Simulation summary

## SrNi₂Ga₃ (space group Cmcm, No. 63)
r2SCAN meta-GGA results
interband ε2 (3 eV): 13
interband ε2 (5 eV): 7.8

## ZrFeAs (space group I4/mmm, No. 139)
r2SCAN meta-GGA results
interband ε2 (3 eV): 13
interband ε2 (5 eV): 9.8

## UAsSe (space group P4/nmm)
r2SCAN meta-GGA results
interband ε2 (0.5 eV): 24
interband ε2 (0.75 eV): 27
interband ε2 (1 eV): 28
interband ε2 (1.25 eV): 16
interband ε2 (1.5 eV): 9.9
interband ε2 (2 eV): 4.8

## Nb₆PdPt (space group I4/mmm, No. 139)
r2SCAN meta-GGA results
interband ε2 (0.5 eV): 102
interband ε2 (0.75 eV): 64
interband ε2 (1 eV): 59
interband ε2 (1.25 eV): 48
interband ε2 (1.5 eV): 47
interband ε2 (2 eV): 33

## Ba₂Au₆GaGe (space group Immm, No. 71)
r2SCAN meta-GGA results
interband ε2 (3 eV): 9.6
interband ε2 (5 eV): 4.9

## HfPd₉In₂ (space group P4/mmm, No. 123)
r2SCAN meta-GGA results
interband ε2 (0.5 eV): 59
interband ε2 (0.75 eV): 47
interband ε2 (1 eV): 24
interband ε2 (1.25 eV): 23
interband ε2 (1.5 eV): 26
interband ε2 (2 eV): 31

## ordered Hf₁.₅Zr₁.₅In (space group Pmmm, No. 47)
r2SCAN meta-GGA results
interband ε2 (3 eV): 14
interband ε2 (5 eV): 6.8

## Sc₄RuZnGa₂ (space group R-3m, No. 166)
r2SCAN meta-GGA results
interband ε2 (3 eV): 17
interband ε2 (5 eV): 8.5

## Ni₈BAs₂ (space group C2/m, No. 12)
r2SCAN meta-GGA results
interband ε2 (3 eV): 11
interband ε2 (5 eV): 7.5

## Pd₁₅Zn₄Sb (space group P4/mmm, No. 123)
r2SCAN meta-GGA results
interband ε2 (0.5 eV): 138
interband ε2 (0.75 eV): 68
interband ε2 (1 eV): 39
interband ε2 (1.25 eV): 27
interband ε2 (1.5 eV): 23
interband ε2 (2 eV): 21

## La₃CoBi (space group I4/mcm, No. 140)
r2SCAN+rVV10 results
interband ε2 (0.5 eV): 54
interband ε2 (0.75 eV): 30
interband ε2 (1 eV): 34
interband ε2 (1.25 eV): 30
interband ε2 (1.5 eV): 17
interband ε2 (2 eV): 13

## AuSe₃ (space group Pnma, No. 62)
r2SCAN+rVV10 results
interband ε2 (3 eV): 8.6
interband ε2 (5 eV): 7.6

## LaAu₅ (space group F-43m, No. 216)
r2SCAN meta-GGA results
interband ε2 (3 eV): 11
interband ε2 (5 eV): 6.4

## CaAg₅Zn₂ (space group Immm, No. 71)
r2SCAN meta-GGA results
interband ε2 (3 eV): 2.9
interband ε2 (5 eV): 4.7

## Rh₂AsTe (space group P4mm, No. 99)
r2SCAN+rVV10 results
interband ε2 (0.5 eV): 11
interband ε2 (0.75 eV): 13
interband ε2 (1 eV): 14
interband ε2 (1.25 eV): 12
interband ε2 (1.5 eV): 9.1
interband ε2 (2 eV): 15

## ScNb₄C₄ (space group I4/m, No. 87)
r2SCAN meta-GGA results
interband ε2 (0.5 eV): 46
interband ε2 (0.75 eV): 46
interband ε2 (1 eV): 36
interband ε2 (1.25 eV): 32
interband ε2 (1.5 eV): 24
interband ε2 (2 eV): 21